Calculated properties

According to HSE06 hybrid DFT, KTl(CN)4 (I41/a) has a calculated band gap of 7.14 eV.